When a complex of an interstitial hydrogen atom and zirconium substituting for aluminum in wurtzite AlN (charge +1, spin 1/2, about Cs symmetry, nucleus: Al with 4 N at 1.88 to 1.90 Å, 3.63 Å from the atom with the most spin) is calculated with DD-PBE0 on HSE06 geometries (remark: this charge is never the stable one; the isotropic part lacks core polarization), the isotropic ²⁷Al HFCC is 8.40 MHz and the ²⁷Al anisotropic hyperfine constant b (A∥ = a + 2b) is 0.84 MHz.
We ran hybrid DFT (HSE06) on a complex of an interstitial hydrogen atom and hafnium substituting for aluminum in theta-Al$_{2}$O$_{3}$ (charge +1, spin 1/2, on the Al site with 6 O at a mean 1.93 Å, about Cs symmetry, nucleus: Al with 6 O at 1.82 to 2.02 Å, 4.09 Å from the atom with the most spin, mean of 2 alike) (remark: this charge is never the stable one; the isotropic part lacks core polarization) and found that its isotropic ²⁷Al HFCC is 43.9 MHz and its ²⁷Al anisotropic hyperfine constant b (A∥ = a + 2b) is 1.86 MHz.